Simulation summary

Mn2CoAl2B2 (space group Cmmm) by SevenNet-0 (machine-learned potential) (remark: doubtful: it relaxed to a cell whose proportions differ from the given one's by over 8%) -> bulk modulus 200 GPa
IrNi₂Mn₃Si₆ (space group C2/m, monoclinic) by DFT (PBEsol) -> bulk modulus 237 GPa